When the (010) surface of NbMnP in Pnma (7.1 Å slab) is calculated with RPBE, the magnetic moment per atom is 0.39 μ_B/atom.

We ran DFT (PBEsol) on MnCoAl<sub>2</sub> in P4/mmm and found that its magnetic moment per atom is 0.38 μ_B/atom.